DFT results

Task: estimate the r2SCAN+U shifted to the HSE06 gap result for Cl6KTl2U (C2/m).
Answer: 589 nm index of refraction with vibration direction approximately normal to (100) 1.84, real part of the refractive index for E ∥ b at 589 nm 1.85 and 589 nm refractive index for polarization 4° off the c-axis 1.86

Q: What does r2SCAN+rVV10 shifted to the HSE06 gap give for C12H18N2O4 (P21)?
A: The real part of the refractive index for E ∥ b at 589 nm is 1.60, the 589 nm refractive index for polarization 32° off the c-axis is 1.66 and the refractive index n at 20° from [100] (λ = 589 nm) is 1.68.

Q: What does r2SCAN+rVV10 shifted to the HSE06 gap give for C28H40O2 (P-1)?
A: The refractive index n at 43° from [100] (λ = 589 nm) is 1.58, the 589 nm refractive index for polarization 24° off the c-axis is 1.71 and the refractive index for 589 nm light polarised at an angle of 34° to the b-axis is 6.81.

Q: What does r2SCAN shifted to the HSE06 gap give for IrF4 (iridium(IV) fluoride) (Fdd2)?
A: The RI at 589 nm (along a) is 3.08, the real part of the refractive index for E ∥ b at 589 nm is 2.23 and the refractive index along the c axis at 589 nm is 2.19.

Task: estimate the r2SCAN+U shifted to the HSE06 gap result for CrCsF6Ti (C2).
Answer: refractive index n at 9° from [100] (λ = 589 nm) 1.53, real part of the refractive index for E ∥ b at 589 nm 1.58 and refractive index at 589 nm nearly normal to the ab plane 1.59

Q: What does r2SCAN+U shifted to the HSE06 gap give for BaF6W (C2/m)?
A: The 589 nm refractive index for polarization 44° off the c-axis is 1.58, the real part of the refractive index for E ∥ b at 589 nm is 1.63 and the refractive index n at 19° from [100] (λ = 589 nm) is 1.64.

Q: What does r2SCAN+rVV10 shifted to the HSE06 gap give for C14Cl4F6N4 (P-1)?
A: The refractive index n at 48° from [100] (λ = 589 nm) is 1.53, the refractive index n at 42° from [100] (λ = 589 nm) is 2.17 and the 589 nm refractive index for polarization 35° off the c-axis is 2.43.

Q: What does r2SCAN shifted to the HSE06 gap give for O3PaRa (Pnma)?
A: The RI at 589 nm (along a) is 2.20, the real part of the refractive index for E ∥ b at 589 nm is 2.18 and the refractive index along the c axis at 589 nm is 2.19.

Task: estimate the r2SCAN+rVV10 shifted to the HSE06 gap result for BCl5Na2 (Cm).
Answer: refractive index n at 39° from [100] (λ = 589 nm) 1.54, real part of the refractive index for E ∥ b at 589 nm 1.63 and 589 nm refractive index for polarization 39° off the c-axis 1.64

Q: What does r2SCAN shifted to the HSE06 gap give for AuGe4Rb3 (Pmmn)?
A: The RI at 589 nm (along a) is 3.39, the real part of the refractive index for E ∥ b at 589 nm is 3.13 and the refractive index along the c axis at 589 nm is 4.08.

Task: estimate the r2SCAN+U+rVV10 shifted to the HSE06 gap result for Cl6CrKLi (C2).
Answer: real part of the refractive index for E ∥ b at 589 nm 0.91, refractive index n at 8° from [100] (λ = 589 nm) 1.57 and refractive index at 589 nm nearly normal to the ab plane 2.17

Q: What does r2SCAN+rVV10 shifted to the HSE06 gap give for C14H16N2O2 (P2_1)?
A: The 589 nm refractive index for polarization 34° off the c-axis is 1.61, the real part of the refractive index for E ∥ b at 589 nm is 1.82 and the refractive index n at 31° from [100] (λ = 589 nm) is 1.83.